ordered Zr<sub>0.5</sub>Ti<sub>0.5</sub>MoN<sub>2</sub> (Pmm2, No. 25), (1,1) superlattice | LDA | mean separation ⟨d⟩ between zirconium and its 6 closest neighbors 2.220 angstrom